Simulation summary

We ran r2SCAN+rVV10 on the band of the C-C stretch of CH2 bonded to C and Si (mixed with the C-C stretch of CH3 bonded to C; one mode per cell) at the reacting site after the step O-H* + Si(nPr)Cl3 → O-Si(nPr)Cl2* + HCl on a-SiO2 with 4.1 surface OH sites per nm² (simulation cell of 1.5 nm²) (remark: one small patch, and a learned potential made the glass; the product may have lower forms) and found that its average interatomic distance in the bonds that stretch is 1.535 Å, its Cartesian spring constant between the bonded atoms along the internuclear axis is 16.3 eV/Å² and its fraction of the band's vibrational character from the assigned motion is 26 %.